First-principles data

3C-SiC [F4̄3m], Rh_{Si} center, 3C polytype, charge -1, spin 1, about Cs symmetry, nucleus: Si with 4 C at 1.87 to 1.90 Å, 3.08 Å from the atom with the most spin, mean of 2 alike by DFT-HSE06 (remark: the ground state is unsure; the isotropic part lacks core polarization) => ²⁹Si isotropic hyperfine coupling constant -2.82 MHz, ²⁹Si anisotropic HFCC A_aniso (A∥ = A_iso + 2A_aniso) -0.28 MHz
c-Si, Bi_{Si}–Nᵢ center, charge +1, spin 1/2, about Cs symmetry, nucleus: Si with 4 Si at 2.34 to 2.36 Å, 3.73 Å from the atom with the most spin, mean of 2 alike by PBEsol on HSE06 geometries (remark: sensitive to the k-mesh; the isotropic part lacks core polarization) => ²⁹Si isotropic hyperfine coupling constant -14.4 MHz, ²⁹Si anisotropic HFCC A_aniso (A∥ = A_iso + 2A_aniso) -2.83 MHz